DFT results

Formula	Symmetry	Theory	Directionally averaged hole effective mass (harmonic mean) [m0]	Median photon energy of the optical transitions [eV]
WMoS2Te2	Pm	TASK	0.834	3.936